Computed values

When beta-Si3N4 [P63/m] (+2% strain applied along the [0001] axis) is calculated with r²SCAN, the E(ε) − E(0) is 6.575 meV/atom and the stress along the uniaxial loading direction (positive for tension) is 10.12 GPa.
We ran PET-OMAD-S (machine-learned potential) on rutile TiO2 [P42/mnm] (-1.2% uniaxial strain along [001]) and found that its E(ε) − E(0) is 1.749 meV/atom and its stress along the uniaxial loading direction (positive for tension) is -4.471 GPa.
We ran PET-MAD-S 1.6+D3(BJ) (machine-learned potential) on In3GaAl2N6 [P3m1] (+0.75% strain applied along the [1-100] axis) and found that its E(ε) − E(0) is 0.445 meV/atom and its stress along the uniaxial loading direction (positive for tension) is 1.545 GPa.
When MgGeN2 [P3m1] (+1.6% strain applied along the [0001] axis) is calculated with PET-OMat-S (machine-learned potential), the E(ε) − E(0) is 2.528 meV/atom and the stress along the uniaxial loading direction (positive for tension) is 3.941 GPa.
When ordered Sn0.125Si0.375Ge0.5 [R3m] (-3.6% biaxial strain in (10-10), no Poisson relaxation) is calculated with SevenNet-0 (machine-learned potential), the E(ε) − E(0) is 29.03 meV/atom and the mean in-plane stress σ∥ (positive = tensile) is -5.995 GPa.
When a nanosheet of MoReS4 (isotropic in-plane strain of -1.5%) is calculated with MACE-MPA-0 (machine-learned potential), the E(ε) − E(0) is 8.774 meV/atom and the average in-plane stress (tensile positive) is -3.175 N/m.
When PbZrO3 [Amm2] (-0.5% biaxial strain in the (010) plane) is calculated with LDA, the E(ε) − E(0) is 0.509 meV/atom and the mean in-plane stress σ∥ (positive = tensile) is -1.163 GPa.
When ordered Ge1.5Si1.5N4 [Pm] (+3% [100] uniaxial strain, lateral dimensions fixed) is calculated with GGA-PBE (remark: doubtful), the E(ε) − E(0) is 10.14 meV/atom and the orientationally averaged effective hole mass (harmonic average) is 1.253 m_e.
We ran GGA-PBEsol on Ca5CdO6 [Cm] (+1.5% [100] uniaxial strain, lateral dimensions fixed) and found that its E(ε) − E(0) is 1.889 meV/atom and its stress along the uniaxial loading direction (positive for tension) is 2.519 GPa.
We ran GGA-PBE on CsK2ScV2O8 [P-3m1] (-3% strain applied along the [11-20] axis) and found that its E(ε) − E(0) is 5.345 meV/atom and its stress along the uniaxial loading direction (positive for tension) is -3.288 GPa.
When ordered Hf0.25Ti0.75O2 [P2] (+3% biaxial strain in (001), no Poisson relaxation) is calculated with PET-OMAD-S+D3(BJ) (machine-learned potential), the E(ε) − E(0) is 25.74 meV/atom and the mean in-plane stress σ∥ (positive = tensile) is 12.30 GPa.
We ran Stillinger-Weber (force field) on a nanosheet of WS2 (uniaxial strain εxx = +0.5%, x ∥ shortest lattice vector) and found that its E(ε) − E(0) is 0.269 meV/atom and its in-plane uniaxial stress (+ tensile, − compressive) is 0.607 N/m.
When In3As2Sb [P1] ((010) in-plane biaxial strain of +2.25%) is calculated with LDA, the E(ε) − E(0) is 9.681 meV/atom and the mean in-plane stress σ∥ (positive = tensile) is 2.278 GPa.
We ran r²SCAN on Si [C2/m] (+1.6% biaxial strain in (001), no Poisson relaxation) and found that its E(ε) − E(0) is 6.591 meV/atom and its mean in-plane stress σ∥ (positive = tensile) is 3.050 GPa.
When zinc-blende AlP [F-43m] (+1% biaxial strain in the (111) plane) is calculated with GFN1-xTB (tight binding), the E(ε) − E(0) is 1.811 meV/atom and the mean in-plane stress σ∥ (positive = tensile) is 1.351 GPa.
We ran MACE-MPA-0 (machine-learned potential) on RuPtNi2Ge4 [Pm] (+2.4% biaxial strain in (001), no Poisson relaxation) and found that its E(ε) − E(0) is 15.94 meV/atom and its mean in-plane stress σ∥ (positive = tensile) is 6.654 GPa.
When wurtzite AlN [P63mc] (+3.6% biaxial strain in the (0001) plane, other dimensions held) is calculated with r²SCAN, the E(ε) − E(0) is 42.45 meV/atom and the mean in-plane stress σ∥ (positive = tensile) is 16.82 GPa.
When NbSSe [P-6m2] (-0.75% biaxial strain in the (0001) plane) is calculated with PBE+D3(BJ), the E(ε) − E(0) is 1.633 meV/atom and the mean in-plane stress σ∥ (positive = tensile) is -1.620 GPa.
We ran GFN1-xTB (tight binding) on ordered W0.75Mo0.25S2 [Pmm2] (-3.6% biaxial strain in (010), no Poisson relaxation) and found that its E(ε) − E(0) is 34.28 meV/atom and its mean in-plane stress σ∥ (positive = tensile) is -9.600 GPa.
When Cd3Se2Te [Cmc21] ((010) in-plane biaxial strain of -2%) is calculated with GGA-PBEsol, the E(ε) − E(0) is 6.628 meV/atom and the mean in-plane stress σ∥ (positive = tensile) is -1.651 GPa.
We ran GGA-PBE on La3NbO7 [Cmcm] (+2% biaxial strain in the (001) plane) and found that its E(ε) − E(0) is 8.140 meV/atom and its mean in-plane stress σ∥ (positive = tensile) is 4.311 GPa.
We ran GFN1-xTB (tight binding) on PtNi7Si8 [Cm] (+1.5% strain applied along the [010] axis) (remark: doubtful: it relaxed to a cell whose proportions differ from the given one's by over 8%) and found that its E(ε) − E(0) is 0.660 meV/atom and its stress along the uniaxial loading direction (positive for tension) is 0.556 GPa.
We ran PET-OMat-S (machine-learned potential) on CoCuGeSi [Pmc21] (+2.4% strain applied along the [010] axis) and found that its E(ε) − E(0) is 2.173 meV/atom and its stress along the uniaxial loading direction (positive for tension) is 2.033 GPa.
When Mg2ZnO3 [P-6m2] (+1% biaxial strain in the (0001) plane) is calculated with rigid-ion Morse (force field), the E(ε) − E(0) is 1.800 meV/atom and the mean in-plane stress σ∥ (positive = tensile) is 2.522 GPa.